Compound, System, Theory, Remark, Quadrupole coupling C_Q of ¹⁷O [MHz]
InGaZnO₄ in the amorphous state, "O atom (bonded to 1 In, 1 Ga and 1 Zn; 2.97 Å from the defect) at an O vacancy holding one H (charge +1; as H on metal; the missing O was bonded to 3 In and 1 Zn; nearest metals Zn at 2.1 Å, In at 2.1 Å, In at 2.6 Å, In at 2.8 Å and Ga at 3.0 Å)", HSE06 on r²SCAN geometries, such values missed their lab check; a learned potential made the glass; the structure isn't a minimum in HSE06, 5.39